Simulation summary

HSE06-D3(BJ)//r2SCAN+rVV10 with a CCSD(T) cluster correction predicts that the reaction O-GaEt2* + N2O → O-GaEt(OEt)* + N2 (oxidant's insertion; following O-H* + GaEt3 → O-GaEt2* + C2H6; the grafted Ga is bonded to one O and one OH of the surface) on α-cristobalite SiO2(101) with 4.9 single silanols per nm² (1.63 nm² cell) (remark: not checked against measurements) has an activation energy E_a measured from the adsorbed state of 2.00 eV, a ΔE‡ relative to separated reactants of 1.74 eV, a reverse activation energy relative to the adsorbed products of 5.65 eV and an overall activation energy (maximum energy increase from any state to any later state, including desorption) of 2.00 eV.